Computed values

Within r2SCAN, CdZr (space group P4/nmm) is found to have a product of resistivity and electron mean free path in the ab plane of 11.01 10⁻¹⁶ Ω m² and a (ρλ)_c of 21.57 10⁻¹⁶ Ω m².
Ag₃Ni₂La (space group P6/mmm) was studied in r2SCAN, where its V/N equals 18 Å^3/atom.
AlGa₄As₅ (space group I4̄) was studied in PBEsol, where its bulk elastic modulus equals 70 GPa.
AlGa3N2P2 (space group P3m1) was studied in r2SCAN, where its E_form equals -0.4 eV per atom.
Mn2AuGe (space group P4/mmm) was studied in AM05, where its lowest ω_opt(Γ) (< 0 if imaginary) equals 108.5 cm-1.
Within MS-PBEl, Co₄MoTa (space group F4̄3m) (remark: doubtful: a missing or small moment may come from starting with too little spin, or none) is found to have a V/N of 12 Å^3/atom.
Within HSE06, Au₂CsCl₂I (space group P2₁/m) is found to have a computed direct gap Eg,dir of 2.487 eV.
ZnNiNa₂O₄ (space group P2/m) (ε_[100] = -1.2%, uniaxial) was studied in HSE06, where its V/N equals 10 Å^3/atom.
SnSi₂Ge₂ (space group Cm) (under 0.5 GPa pressure) was studied in HSE06, where its computed direct gap Eg,dir equals 1.054 eV.
Cd2Hg2SeS2Te (space group Pm) was studied in TPSSh, where its computed E_gap equals 0.5 eV.
Al₅NAsP₂Sb (space group Cm) was studied in r2SCAN, where its E_form equals -0.6 eV per atom.
VIr (space group Pmma) was studied in HSE06, where its electronic DOS in a window of about ±0.2 eV centered on the Fermi energy equals 0.717 states/eV per atom and its ⟨vF⟩ equals 4.358 10⁵ m/s.
Li2InRhO4 (space group P2/m) was studied in RPA@r2SCAN, where its E_form equals -1.7 eV per atom.
Within r2SCAN, TaNbGeSi3 (space group P4mm) is found to have a V/N of 15 Å^3/atom.
Within PBEsol, Mg₂TeSe (space group P4/mmm) (superlattice with 3/3 periodicity) is found to have a V/N of 23 Å^3/atom.
BiAuS₂ (space group R3̄m) was studied in PET-OMAD-S (machine-learned potential), where its E_form equals -0.2 eV per atom.